DFT results

According to r²SCAN+U, GeV<sub>2</sub>MoO<sub>10</sub> [P2<sub>1</sub>] has a calculated smallest valence-to-conduction band separation at the same k-point of 2.74 eV.
According to HSE06 hybrid DFT, Cd3BeTe4 [P-43m] has a calculated smallest valence-to-conduction band separation at the same k-point of 2.10 eV.
At the HSE06 hybrid DFT level, Cu2ReBr6 [P-3] shows a calculated smallest valence-to-conduction band separation at the same k-point of 2.01 eV and a calculated E<sub>g</sub> (with SOC) of 1.81 eV.
At the HSE06 hybrid DFT level, LiLa2AgTe4 [P-4] shows a calculated smallest valence-to-conduction band separation at the same k-point of 1.77 eV.
According to HSE06 hybrid DFT, SrO<sub>2</sub> [I4/mmm] has a calculated smallest valence-to-conduction band separation at the same k-point of 4.68 eV and a calculated E<sub>g</sub> (with SOC) of 4.66 eV.
According to HSE06 hybrid DFT, RhTaO<sub>4</sub> [I4<sub>1</sub>md] has a calculated smallest valence-to-conduction band separation at the same k-point of 2.75 eV, a density of 8.65 g/cc and a formation energy ΔE<sub>cp</sub> relative to the most competing phases of 10 meV per atom.
According to HSE06 hybrid DFT, Sc<sub>4</sub>Hf<sub>3</sub>O<sub>12</sub> [P-1] has a calculated smallest valence-to-conduction band separation at the same k-point of 5.37 eV and a calculated E<sub>g</sub> (with SOC) of 5.36 eV.
At the DFT (PBEsol) level, LaPaO<sub>4</sub> [R-3m] shows a calculated smallest valence-to-conduction band separation at the same k-point of 3.55 eV.
At the HSE06 hybrid DFT level, Mg<sub>4</sub>B<sub>6</sub>O<sub>13</sub> [I-43m] shows a calculated smallest valence-to-conduction band separation at the same k-point of 6.97 eV, a density of 2.95 g/cc and a formation energy ΔE<sub>cp</sub> relative to the most competing phases of 8 meV per atom.
According to HSE06 hybrid DFT, CrRhO<sub>3</sub> [R3c] has a calculated smallest valence-to-conduction band separation at the same k-point of 3.24 eV, a density of 6.72 g/cc and a formation energy ΔE<sub>cp</sub> relative to the most competing phases of -7 meV per atom.
According to HSE06 hybrid DFT, RaSn<sub>2</sub>O<sub>5</sub> [C2/c] has a calculated smallest valence-to-conduction band separation at the same k-point of 4.10 eV, a calculated E<sub>g</sub> (with SOC) of 3.99 eV, a density of 6.67 g/cc and a formation energy ΔE<sub>cp</sub> relative to the most competing phases of 6 meV per atom.
According to HSE06 hybrid DFT, Ba<sub>3</sub>InN<sub>3</sub> [P6<sub>3</sub>/m] has a calculated smallest valence-to-conduction band separation at the same k-point of 1.17 eV and a calculated E<sub>g</sub> (with SOC) of 1.05 eV.
According to r²SCAN+U, La2NiO4 [Cmce] has a calculated smallest valence-to-conduction band separation at the same k-point of 3.05 eV.
According to HSE06 hybrid DFT, K<sub>2</sub>Sr<sub>2</sub>NiAs<sub>2</sub>S<sub>2</sub> [Cmcm] has a calculated smallest valence-to-conduction band separation at the same k-point of 1.68 eV and a calculated E<sub>g</sub> (with SOC) of 1.67 eV.
At the HSE06 hybrid DFT level, CdZrO<sub>3</sub> [Pnma] shows a calculated smallest valence-to-conduction band separation at the same k-point of 4.16 eV.
According to HSE06 hybrid DFT, LuAcS<sub>3</sub> [Pnma] has a calculated smallest valence-to-conduction band separation at the same k-point of 1.50 eV and a calculated E<sub>g</sub> (with SOC) of 1.48 eV.
According to HSE06 hybrid DFT, BaSrInTaO<sub>6</sub> [R3] has a calculated smallest valence-to-conduction band separation at the same k-point of 6.06 eV.
At the HSE06 hybrid DFT level, MgMoN2 [P63/mmc] shows a calculated smallest valence-to-conduction band separation at the same k-point of 2.38 eV and a calculated E<sub>g</sub> (with SOC) of 1.24 eV.
At the HSE06 hybrid DFT level, Cu<sub>2</sub>CdGe<sub>3</sub>S<sub>8</sub> [P-4] shows a calculated smallest valence-to-conduction band separation at the same k-point of 2.28 eV and a calculated E<sub>g</sub> (with SOC) of 2.27 eV.
At the HSE06 hybrid DFT level, Mg2GeO4 [Pnma] shows a calculated smallest valence-to-conduction band separation at the same k-point of 5.48 eV. Measurements on Mg2GeO4 (spinel, Fd-3m) find an optical gap of 5.1 eV (film, spectroscopic ellipsometry).
At the HSE06 hybrid DFT level, NaLiMgSiTe<sub>4</sub> [Pc] shows a calculated smallest valence-to-conduction band separation at the same k-point of 2.22 eV, a calculated E<sub>g</sub> (with SOC) of 2.04 eV, a density of 3.72 g/cc and a formation energy ΔE<sub>cp</sub> relative to the most competing phases of 41 meV per atom.
At the HSE06 hybrid DFT level, Ca<sub>4</sub>SnAs<sub>4</sub> [P-42<sub>1</sub>c] shows a calculated smallest valence-to-conduction band separation at the same k-point of 1.34 eV and a calculated E<sub>g</sub> (with SOC) of 1.25 eV.
According to HSE06 hybrid DFT, InOF [Pmmn] has a calculated smallest valence-to-conduction band separation at the same k-point of 3.18 eV and a calculated E<sub>g</sub> (with SOC) of 3.01 eV.
At the r²SCAN+rVV10 level, LiBiSe<sub>2</sub> [Fd-3m] shows a calculated smallest valence-to-conduction band separation at the same k-point of 2.00 eV.